Relaxed structures from a DFT study of B on Al's site at the Al core of the 30° Shockley partial in AlAs (F-43m)

They can include metastable forms and reference structures, such as a clean host or a free molecule. Learned potentials proposed many of the starting structures, and made any amorphous part.

The defect in the perfect supercell (Al287As288B, charge +2), relaxed in r2SCAN:
576
Lattice="20.8685 -19.675 0 20.8685 19.675 0 0 0 16.0646" pbc="T T T"
As 20.869 -17.215 -0.001
As 16.233 -13.943 -0.001
Al 18.551 -13.12 0
As 11.594 -10.661 -0.001
As 18.554 -10.658 0
Al 13.913 -9.841 0
Al 20.873 -9.837 -0.001
As 13.914 -7.379 0
As 20.878 -7.376 -0.001
Al 9.272 -6.561 0
Al 16.233 -6.559 0.001
As 9.273 -4.1 -0.001
As 16.232 -4.098 0
As 23.191 -4.097 -0.001
Al 4.634 -3.28 -0.001
Al 11.592 -3.28 -0.001
Al 18.55 -3.277 0.001
As 4.635 -0.819 -0.002
As 11.592 -0.818 -0.001
As 18.548 -0.815 0
As 25.507 -0.819 -0.001
Al 6.954 0.001 -0.001
Al 13.91 0.002 0
Al 20.868 0.002 0
As 6.956 2.463 -0.001
As 13.91 2.463 -0.001
As 20.866 2.463 -0.001
As 27.826 2.457 -0.001
Al 16.227 3.287 0
Al 23.186 3.28 -0.001
As 9.275 5.745 -0.002
As 23.185 5.741 -0.001
As 30.146 5.73 -0.001
Al 25.505 6.557 -0.001
Al 32.463 6.552 -0.001
As 25.503 9.018 -0.001
Al 27.823 9.833 0
As 27.82 12.295 -0.001
Al 23.178 13.116 -0.001
Al 33.611 -6.552 1.928
Al 19.71 -16.396 2.007
As 19.713 -13.935 2.007
As 26.666 -13.935 2.007
Al 15.073 -13.122 2.007
Al 22.032 -13.114 2.006
As 15.075 -10.66 2.007
As 22.037 -10.653 2.006
As 28.986 -10.655 2.006
Al 17.393 -9.839 2.008
Al 24.357 -9.834 2.004
As 10.433 -7.38 2.008
As 17.396 -7.378 2.008
As 24.375 -7.374 1.998
As 31.304 -7.378 2.006
Al 12.753 -6.56 2.008
Al 19.715 -6.557 2.008
Al 26.702 -6.559 1.989
As 5.793 -4.1 2.007
As 12.752 -4.099 2.007
As 19.711 -4.095 2.009
As 26.672 -4.1 2.004
As 33.623 -4.099 2.006
Al 8.112 -3.281 2.007
Al 15.071 -3.279 2.009
Al 22.03 -3.278 2.007
Al 28.989 -3.283 2.006
Al 35.939 -3.281 2.005
As 1.155 -0.821 2.005
As 8.113 -0.819 2.007
As 15.07 -0.817 2.008
As 22.028 -0.817 2.008
As 28.989 -0.824 2.004
As 35.941 -0.822 2.006
Al 3.474 -0.001 2.006
Al 10.432 0.002 2.006
Al 17.388 0.005 2.009
Al 24.348 0 2.008
Al 31.317 -0.035 1.99
Al 38.258 -0.002 2.007
As 31.311 2.433 1.999
As 3.477 2.46 2.006
As 10.433 2.464 2.006
As 17.387 2.468 2.008
As 24.346 2.461 2.007
As 38.261 2.459 2.007
Al 5.795 3.279 2.007
Al 12.751 3.285 2.006
Al 19.706 3.283 2.008
Al 26.666 3.277 2.007
Al 33.624 3.268 2.004
As 12.75 5.747 2.005
As 19.704 5.744 2.007
As 26.665 5.738 2.007
As 33.624 5.731 2.006
Al 8.115 6.56 2.008
Al 15.057 6.595 1.991
Al 22.024 6.56 2.007
Al 28.986 6.552 2.007
As 22.021 9.021 2.006
As 28.983 9.013 2.008
As 15.042 9.069 1.968
Al 10.434 9.838 2.006
Al 17.372 9.85 1.996
Al 24.341 9.836 2.007
Al 31.302 9.834 2.008
As 17.332 12.308 1.968
As 24.337 12.297 2.007
Al 19.668 13.117 1.989
Al 26.659 13.113 2.008
As 19.7 15.576 2.004
Al 22.021 16.393 2.005
As 20.869 -17.215 4.015
Al 23.187 -16.396 4.015
As 16.235 -13.937 4.016
As 23.189 -13.935 4.015
Al 18.553 -13.117 4.016
Al 25.507 -13.116 4.016
As 11.596 -10.661 4.015
As 18.556 -10.656 4.016
As 25.509 -10.656 4.015
Al 13.915 -9.84 4.016
Al 20.875 -9.836 4.014
Al 27.828 -9.838 4.015
As 13.915 -7.379 4.016
As 20.882 -7.375 4.013
As 27.832 -7.378 4.013
Al 9.27 -6.562 4.017
Al 16.235 -6.559 4.017
Al 23.204 -6.558 4.009
Al 30.148 -6.558 4.015
As 9.272 -4.1 4.015
As 16.232 -4.097 4.017
As 23.192 -4.098 4.014
As 30.146 -4.1 4.015
As 37.096 -4.098 4.013
Al 4.631 -3.282 4.014
Al 11.591 -3.279 4.015
Al 18.551 -3.275 4.017
Al 25.511 -3.282 4.013
Al 32.464 -3.285 4.016
As 4.633 -0.821 4.014
As 11.591 -0.818 4.014
As 18.548 -0.813 4.018
As 25.51 -0.821 4.014
As 32.467 -0.826 4.014
As 39.417 -0.819 4.015
Al -0.002 0 4.014
Al 6.952 -0.002 4.015
Al 13.91 0.004 4.015
Al 20.868 0.003 4.017
Al 27.83 -0.004 4.013
Al 34.783 -0.003 4.014
As 6.954 2.459 4.015
As 13.909 2.466 4.014
As 20.866 2.464 4.016
As 27.828 2.456 4.014
As 34.784 2.457 4.015
Al 9.272 3.279 4.015
Al 16.223 3.298 4.011
Al 23.186 3.28 4.016
Al 30.151 3.264 4.009
Al 37.102 3.278 4.016
As 9.273 5.74 4.015
As 23.183 5.741 4.016
As 30.148 5.727 4.012
As 16.216 5.765 4.003
Al 11.59 6.561 4.014
Al 18.54 6.569 4.011
Al 25.504 6.557 4.016
Al 32.465 6.552 4.014
As 11.591 9.021 4.014
As 18.532 9.03 4.006
As 25.501 9.018 4.016
Al 20.854 9.842 4.011
Al 27.822 9.832 4.017
Al 13.905 9.851 4.005
As 13.895 12.309 3.971
As 20.838 12.302 4.002
As 27.818 12.294 4.017
Al 16.214 13.117 4.004
Al 23.165 13.115 4.01
As 23.18 15.575 4.013
Al 18.545 16.396 4.014
Al 19.71 -16.396 6.024
As 19.712 -13.935 6.024
As 26.665 -13.936 6.024
Al 15.075 -13.118 6.025
Al 22.03 -13.116 6.024
As 15.076 -10.657 6.024
As 22.032 -10.655 6.024
As 28.984 -10.657 6.023
Al 17.396 -9.838 6.025
Al 24.351 -9.837 6.024
As 10.433 -7.381 6.023
As 17.4 -7.376 6.024
As 24.354 -7.377 6.024
As 31.306 -7.379 6.022
Al 12.753 -6.56 6.024
Al 19.721 -6.557 6.024
Al 26.672 -6.559 6.023
Al 33.622 -6.56 6.021
As 5.791 -4.101 6.023
As 12.752 -4.098 6.023
As 19.713 -4.096 6.024
As 26.669 -4.099 6.023
As 33.624 -4.102 6.022
Al 8.111 -3.282 6.024
Al 15.071 -3.277 6.024
Al 22.032 -3.279 6.024
Al 28.987 -3.281 6.023
Al 35.94 -3.279 6.022
As 1.157 -0.82 6.023
As 8.112 -0.821 6.023
As 15.07 -0.815 6.023
As 22.031 -0.818 6.023
As 28.988 -0.821 6.023
As 35.942 -0.82 6.023
Al 3.475 -0.001 6.023
Al 10.431 0 6.023
Al 17.386 0.013 6.024
Al 24.351 -0.002 6.024
Al 31.307 -0.006 6.024
Al 38.259 0 6.023
As 3.477 2.459 6.023
As 10.431 2.461 6.023
As 17.381 2.478 6.023
As 24.349 2.459 6.023
As 31.307 2.454 6.023
As 38.261 2.46 6.024
Al 5.795 3.278 6.024
Al 12.749 3.283 6.023
Al 19.703 3.288 6.023
Al 26.669 3.276 6.024
Al 33.625 3.275 6.024
As 12.749 5.743 6.022
As 19.698 5.749 6.022
As 26.666 5.736 6.023
As 33.625 5.736 6.024
Al 28.988 6.547 6.024
Al 8.114 6.558 6.024
Al 15.063 6.573 6.022
Al 22.02 6.563 6.022
As 15.059 9.034 6.02
As 22.014 9.024 6.021
As 28.985 9.01 6.023
Al 10.433 9.836 6.023
Al 17.379 9.844 6.021
Al 24.336 9.837 6.023
Al 31.303 9.832 6.024
As 17.37 12.303 6.02
As 24.325 12.298 6.022
Al 19.691 13.117 6.021
Al 26.651 13.112 6.023
As 19.703 15.577 6.022
Al 22.022 16.395 6.022
As 20.869 -17.215 8.032
Al 23.187 -16.396 8.032
As 16.235 -13.937 8.033
As 23.189 -13.935 8.032
Al 18.553 -13.117 8.034
Al 25.507 -13.116 8.032
As 11.596 -10.661 8.032
As 18.556 -10.656 8.034
As 25.509 -10.656 8.032
Al 13.915 -9.84 8.033
Al 20.875 -9.836 8.034
Al 27.828 -9.838 8.032
As 13.915 -7.379 8.031
As 20.881 -7.375 8.035
As 27.832 -7.378 8.032
Al 9.27 -6.562 8.031
Al 16.235 -6.559 8.033
Al 23.204 -6.558 8.039
Al 30.149 -6.558 8.031
As 9.272 -4.1 8.031
As 16.232 -4.097 8.032
As 23.192 -4.098 8.033
As 30.146 -4.099 8.03
As 37.096 -4.098 8.03
Al 4.631 -3.282 8.031
Al 11.591 -3.28 8.031
Al 18.551 -3.275 8.031
Al 25.511 -3.281 8.033
Al 32.465 -3.286 8.031
As 4.633 -0.821 8.032
As 11.591 -0.818 8.031
As 18.548 -0.813 8.03
As 25.51 -0.821 8.033
As 32.467 -0.826 8.033
As 39.417 -0.819 8.031
Al -0.002 0 8.031
Al 6.952 -0.002 8.032
Al 13.91 0.004 8.032
Al 20.868 0.003 8.03
Al 27.83 -0.003 8.034
Al 34.783 -0.003 8.032
As 6.954 2.459 8.032
As 13.909 2.466 8.031
As 20.866 2.464 8.029
As 27.828 2.457 8.033
As 34.784 2.457 8.032
Al 9.272 3.279 8.032
Al 16.223 3.298 8.035
Al 23.186 3.281 8.03
Al 30.151 3.264 8.038
Al 37.101 3.278 8.033
As 9.273 5.74 8.031
As 23.183 5.741 8.028
As 30.148 5.727 8.034
As 16.216 5.765 8.04
Al 11.59 6.561 8.031
Al 18.54 6.568 8.033
Al 25.504 6.557 8.03
Al 32.465 6.552 8.033
As 11.591 9.021 8.031
As 18.533 9.029 8.034
As 25.501 9.018 8.028
Al 20.854 9.841 8.033
Al 27.822 9.832 8.03
Al 13.906 9.85 8.038
As 20.838 12.302 8.04
As 27.818 12.294 8.029
Al 16.215 13.117 8.037
Al 23.165 13.115 8.035
As 23.18 15.575 8.031
Al 18.545 16.396 8.03
As 13.896 12.308 8.067
Al 19.71 -16.396 10.041
As 19.713 -13.935 10.041
As 26.666 -13.935 10.04
Al 15.073 -13.122 10.042
Al 22.032 -13.114 10.041
As 15.075 -10.66 10.041
As 22.036 -10.653 10.042
As 28.986 -10.655 10.04
Al 17.393 -9.839 10.042
Al 24.357 -9.834 10.043
As 10.433 -7.38 10.039
As 17.396 -7.378 10.041
As 24.374 -7.374 10.048
As 31.305 -7.378 10.038
Al 12.753 -6.56 10.039
Al 19.715 -6.557 10.041
As 5.793 -4.1 10.039
As 12.752 -4.099 10.039
As 19.711 -4.095 10.04
As 26.672 -4.099 10.042
As 33.624 -4.101 10.038
Al 8.112 -3.281 10.04
Al 15.071 -3.279 10.04
Al 22.03 -3.278 10.04
Al 28.989 -3.283 10.04
Al 35.939 -3.281 10.039
As 1.155 -0.821 10.04
As 8.113 -0.819 10.04
As 15.07 -0.817 10.039
As 22.028 -0.817 10.039
As 28.989 -0.824 10.042
As 35.941 -0.822 10.039
Al 3.474 -0.001 10.04
Al 10.432 0.002 10.04
Al 17.388 0.005 10.039
Al 24.348 0 10.039
Al 38.258 -0.002 10.039
As 31.311 2.434 10.048
As 3.477 2.46 10.04
As 10.433 2.464 10.04
As 17.387 2.468 10.037
As 24.346 2.461 10.038
As 38.261 2.459 10.041
Al 5.795 3.279 10.04
Al 12.751 3.285 10.04
Al 19.706 3.283 10.038
Al 26.666 3.277 10.04
Al 33.624 3.268 10.043
As 12.75 5.747 10.04
As 19.704 5.744 10.037
As 26.665 5.738 10.038
As 33.624 5.731 10.041
Al 8.115 6.56 10.04
Al 22.024 6.56 10.038
Al 28.986 6.552 10.04
As 22.021 9.021 10.036
As 28.983 9.013 10.039
Al 10.435 9.839 10.04
Al 17.372 9.849 10.045
Al 24.341 9.836 10.038
Al 31.302 9.834 10.04
As 24.338 12.297 10.037
Al 26.659 13.113 10.038
As 19.701 15.576 10.039
Al 22.021 16.393 10.039
Al 26.701 -6.559 10.057
Al 33.614 -6.553 10.113
Al 31.316 -0.034 10.058
Al 15.057 6.594 10.054
As 15.043 9.068 10.072
As 17.333 12.307 10.072
Al 19.669 13.117 10.054
As 20.869 -17.215 12.049
Al 23.188 -16.393 12.048
As 16.233 -13.943 12.05
As 23.193 -13.932 12.049
Al 18.551 -13.12 12.05
Al 25.513 -13.111 12.05
As 11.594 -10.661 12.047
As 18.554 -10.658 12.05
Al 13.913 -9.841 12.049
Al 20.873 -9.837 12.049
As 13.914 -7.379 12.048
As 20.878 -7.376 12.049
Al 9.272 -6.561 12.048
Al 16.233 -6.559 12.049
Al 23.199 -6.558 12.05
As 9.273 -4.1 12.047
As 16.232 -4.098 12.048
As 23.191 -4.097 12.048
As 30.147 -4.101 12.047
As 37.096 -4.098 12.045
Al 4.634 -3.28 12.047
Al 11.592 -3.28 12.047
Al 18.55 -3.277 12.048
Al 25.51 -3.279 12.049
As 4.636 -0.819 12.047
As 11.592 -0.818 12.047
As 18.548 -0.815 12.047
As 25.507 -0.819 12.047
As 39.414 -0.822 12.048
Al 6.954 0.001 12.048
Al 13.91 0.002 12.048
Al 20.868 0.002 12.047
Al 27.827 -0.003 12.049
As 6.956 2.463 12.048
As 13.91 2.463 12.047
As 20.866 2.463 12.046
As 27.826 2.457 12.047
Al 9.273 3.284 12.049
Al 16.227 3.286 12.046
Al 23.186 3.28 12.047
Al 30.148 3.267 12.049
Al 37.098 3.269 12.05
As 9.276 5.746 12.048
As 16.226 5.749 12.046
As 23.185 5.741 12.045
As 30.146 5.73 12.048
Al 11.593 6.562 12.049
Al 18.546 6.563 12.046
Al 25.505 6.557 12.047
Al 32.463 6.552 12.048
As 11.593 9.022 12.046
As 18.543 9.023 12.044
As 25.503 9.018 12.046
Al 20.862 9.838 12.046
Al 27.823 9.833 12.047
As 20.857 12.298 12.045
As 27.82 12.295 12.046
Al 23.178 13.116 12.045
As 23.183 15.577 12.046
Al 18.546 16.394 12.048
Al 20.865 19.674 12.049
As 25.521 -10.65 12.051
Al 27.841 -9.828 12.053
As 27.887 -7.37 12.068
Al 30.226 -6.554 12.083
Al 32.485 -3.358 12.082
As 32.477 -0.88 12.069
Al 34.779 -0.02 12.053
As 34.781 2.443 12.05
Al 13.881 9.904 12.095
Al 16.156 13.124 12.094
As 13.775 12.394 12.273
Al 19.701 -16.407 14.056
As 19.709 -13.944 14.057
As 26.684 -13.917 14.056
Al 15.073 -13.122 14.057
Al 22.028 -13.119 14.056
As 15.074 -10.66 14.057
As 22.034 -10.657 14.056
As 29.031 -10.61 14.055
Al 17.393 -9.839 14.057
Al 24.354 -9.836 14.056
Al 31.362 -9.772 14.055
As 10.433 -7.38 14.056
As 17.395 -7.378 14.057
As 24.364 -7.376 14.056
As 31.573 -7.282 14.054
Al 12.752 -6.56 14.056
Al 19.715 -6.557 14.057
Al 26.687 -6.559 14.055
B 33.619 -6.558 14.052
As 33.621 -4.384 14.053
As 5.794 -4.1 14.055
As 12.752 -4.099 14.055
As 19.71 -4.096 14.056
As 26.669 -4.099 14.055
Al 35.898 -3.358 14.053
Al 8.113 -3.281 14.056
Al 15.071 -3.279 14.057
Al 22.03 -3.278 14.056
Al 28.988 -3.282 14.055
As 35.914 -0.879 14.055
As 1.16 -0.816 14.055
As 8.113 -0.819 14.056
As 15.07 -0.817 14.056
As 22.027 -0.817 14.055
As 28.987 -0.823 14.055
Al 3.479 0.005 14.055
Al 10.432 0 14.055
Al 17.388 0.005 14.056
Al 24.347 0 14.056
Al 31.311 -0.021 14.056
Al 38.236 -0.032 14.055
As 31.308 2.442 14.056
As 38.25 2.436 14.056
As 3.484 2.468 14.055
As 10.432 2.462 14.055
As 17.386 2.467 14.055
As 24.346 2.461 14.055
Al 5.803 3.292 14.056
Al 12.751 3.281 14.055
Al 19.707 3.282 14.055
Al 26.666 3.277 14.056
Al 33.623 3.27 14.056
As 12.751 5.741 14.055
As 19.706 5.743 14.054
As 26.665 5.737 14.055
As 33.623 5.732 14.056
Al 8.136 6.591 14.056
Al 15.067 6.563 14.055
Al 22.025 6.559 14.055
Al 28.985 6.551 14.056
As 15.068 9.023 14.053
As 22.023 9.02 14.054
As 28.983 9.013 14.055
Al 17.385 9.841 14.053
Al 24.343 9.837 14.055
Al 31.302 9.834 14.056
As 17.384 12.3 14.052
As 24.338 12.297 14.054
Al 19.702 13.119 14.053
Al 26.66 13.114 14.055
As 19.707 15.578 14.054
Al 22.026 16.397 14.055
As 13.776 12.394 15.832
As 27.887 -7.37 16.04
Al 30.226 -6.553 16.028
Al 32.485 -3.359 16.028
As 32.477 -0.881 16.041
Al 13.879 9.903 16.011
Al 16.158 13.124 16.011
Al 23.188 -16.393 16.062
As 23.193 -13.932 16.063
Al 25.513 -13.111 16.062
As 25.521 -10.65 16.061
Al 27.841 -9.828 16.058
Al 23.199 -6.558 16.063
As 30.147 -4.1 16.061
As 37.096 -4.098 16.061
Al 25.51 -3.279 16.063
As 39.414 -0.822 16.062
Al -0.004 0 16.062
Al 27.827 -0.004 16.063
Al 34.778 -0.02 16.057
As 34.781 2.443 16.061
Al 9.273 3.283 16.062
Al 30.148 3.267 16.063
Al 37.098 3.269 16.063
As 16.226 5.749 16.063
Al 11.593 6.561 16.061
Al 18.546 6.563 16.062
As 11.591 9.021 16.062
As 18.543 9.023 16.061
Al 20.862 9.838 16.062
As 20.857 12.298 16.062
As 23.183 15.577 16.063
Al 18.546 16.395 16.06
